Calculated properties

NbVO4 [C2/c], Ni substitutional on vanadium, 1 in every 4 substituted | PBE0 | theoretical energy separation between the highest filled and lowest empty states 1.720 eV | net μ_spin per cell 7 μB | highest spin magnetic moment among all atomic sites 1.726 μB
SnPbSe2 [P-1] | HSE06 hybrid DFT | theoretical energy separation between the highest filled and lowest empty states 0.179 eV
Mn3Na2Cl8 [R-3m], O substitutional on Cl (3-fold site), 1 in every 16 substituted | r2SCAN meta-GGA | theoretical energy separation between the highest filled and lowest empty states 0.000 eV
hexagonal GST147, Ta substitutional on Sb (site 2 of 2), 1 in every 12 substituted | r2SCAN+rVV10 | theoretical energy separation between the highest filled and lowest empty states 0.000 eV
ordered Cd0.6Hg0.4Se [Cm], Te substitutional on Se (site 3 of 5), 1 in every 15 substituted | SCAN+rVV10 | theoretical energy separation between the highest filled and lowest empty states 0.100 eV
CdCu2GeTe4 [I-42m], Zn substitutional on Cu, 1 in every 8 substituted | HSE06 hybrid DFT | theoretical energy separation between the highest filled and lowest empty states 0.000 eV
VCa5O6 [C2/m], N substitutional on O (site 1 of 2), 1 in every 24 substituted | DFT (PBEsol) (remark: not the ground state) | theoretical energy separation between the highest filled and lowest empty states 0.053 eV
ordered In0.2Ga0.8N [Cm], Mn substitutional on Ga (site 3 of 4), 1 in every 12 substituted | optB88-vdW (remark: doubtful) | theoretical energy separation between the highest filled and lowest empty states 0.060 eV
In7PAs4Sb2 [R3m], neutral In vacancy (site 3 of 7), 42-atom cell | DFT-LDA | theoretical energy separation between the highest filled and lowest empty states 0.000 eV
anti-ReO3 tricopper nitride, Ca substitutional on Cu, 1 in every 24 substituted | DFT (PBEsol) | theoretical energy separation between the highest filled and lowest empty states 0.000 eV
silver tetrathioarsenate (Ag3AsS4) [Pmn2_1], Re substitutional on As, 1 in every 4 substituted | AM05 | theoretical energy separation between the highest filled and lowest empty states 0.000 eV
FeNa4O3 [Cc], neutral H interstitial, 48-atom supercell | GW (G0W0@r2SCAN) | theoretical energy separation between the highest filled and lowest empty states 1.220 eV
Pb2Sn4Se5Te [P3m1], neutral Pb-on-Se antisite (site 2 of 5), 36-atom cell | DFT (PBEsol) | theoretical energy separation between the highest filled and lowest empty states 0.000 eV
CsMnO6At [P312] | revM06 | theoretical energy separation between the highest filled and lowest empty states 4.064 eV | highest spin magnetic moment among all atomic sites 3.088 μB
ordered PbS0.75Se0.25 [P2/m] | DFT-LDA | theoretical energy separation between the highest filled and lowest empty states 0.164 eV
AuCaSrN [P2_1/m] | HSE06 hybrid DFT | theoretical energy separation between the highest filled and lowest empty states 0.019 eV
Ni4Hf3As4 [Fmm2], neutral Ni antisite on the As site (site 2 of 2), 33-atom supercell | HSE06 hybrid DFT | theoretical energy separation between the highest filled and lowest empty states 0.000 eV
AlB2As3 [P3m1], Si substituting for As (next to 3 Al and 1 B), 1 in 27 | r2SCAN meta-GGA | theoretical energy separation between the highest filled and lowest empty states 0.000 eV
Ga3AlAsSb3 [P1], Ge substituting for Sb (site 2 of 3), 1 in 12 | DFT (PBEsol) | theoretical energy separation between the highest filled and lowest empty states 0.000 eV
ordered In0.625Ga0.375Sb [P1], Sn substitutional on Ga (site 3 of 3), 1 in every 6 substituted | HSE06 hybrid DFT | theoretical energy separation between the highest filled and lowest empty states 0.000 eV
Mo3S4 [R-3], C substituting for S (4-fold site), 1 in 16 | r2SCAN+SOC | theoretical energy separation between the highest filled and lowest empty states 0.000 eV
HgCu2SiSe2Te2 [Fmm2] | MS-PBEl | theoretical energy separation between the highest filled and lowest empty states 0.027 eV
Ga2In6TeSe7, neutral Te antisite on the Ga site (next to 1 In, 1 Se and 2 Te) in a sheet, 32-atom supercell | AM05 | theoretical energy separation between the highest filled and lowest empty states 0.321 eV
ordered Sn0.4Ge0.3Si0.3 [Cm], neutral Sn monovacancy (next to 4 Ge), 30-atom supercell | HSE06 hybrid DFT | theoretical energy separation between the highest filled and lowest empty states 0.000 eV